Calculated properties

Zr2GaAl5 (space group Immm) was studied in DFT-r2SCAN, where its formation energy equals -0.5 eV per atom. BaS3 (barium sulfide) (space group P-421m, No. 113) was studied in r2SCAN+rVV10, where its formation energy equals -1.3 eV per atom.